amorphous SiO2 with a surface Si-CH3 density of 4.1 nm⁻², etch step (*O)2Si(CH3)2 + HF(g) → (*O)SiF(CH3)2 + *OH (HF breaking the Si-O back bond), attack on the 1.65 Å bond of the Si with pre-reaction bonds to O (1.64, 1.65 Å) and C (1.84, 1.85 Å), in a cell of 1.45 nm² | HSE06-D3(BJ)//r2SCAN+rVV10 with a CCSD(T) cluster correction (remark: r2SCAN+rVV10 missed its lab check on barriers; may include the release of crowding strain; one patch of a glass that a learned potential made; one site of one small amorphous model) | E_a (from the adsorbed state) 1.53 eV | transition-state energy minus the sum of the isolated reactant energies 1.16 eV | reverse barrier height 1.38 eV